Computed values

Compound, Case, Method, Remark, Ionisation energy on the higher-vacuum-level side [eV], Ionisation energy I measured to the lower of the slab's two vacuum levels [eV], Higher-vacuum-level-side electron affinity [eV], Electron affinity Eea of the termination with the lower vacuum energy [eV], Calculated band-gap energy (counting any surface states) [eV]
isolated slab with 8 metal-atom layers built from bulk antipolar Pbca Hf0.5Zr0.5O2 in the (011) orientation, "indexed on a 10.0 × 5.2 × 5.1 Å cell, Hf and Zr in alternate planes, with 6 H2O taken up on each face per 73 Å² cell", r²SCAN+rVV10, not checked against measurements; some molecules are loosely bound and turn easily; sensitive to the arrangement of H; the k-mesh can miss a band edge, 6.10, 5.98, 1.67, 1.55, 4.43